Calculated properties

[r2SCAN+rVV10] BaSr₂Pt₃ [Cmcm]: formation energy per atom = -0.81 eV atom⁻¹
[vdW-DF-cx] ThSn2O4 [I4/mmm]: E_exfol = 32.4 meV/Å^2